Simulation summary

At the PET-OMat-S (machine-learned potential) level, Ti2HfCN2 (space group P-3m1) shows a min. optical phonon freq. at Γ (imag. as negative) of 123.7 cm^-1.

At the DFT-LDA level, germanium(IV) iodide (GeI4) (space group P-43m) shows a min. optical phonon freq. at Γ (imag. as negative) of 40.78 cm^-1.